Calculated properties

- Sc4H7 (space group #215): r²SCAN mass that the first step gives off as H2 3.78 %
- K2Mg3H8 (space group C2/m): r²SCAN mass that the first step gives off as H2 1.27 %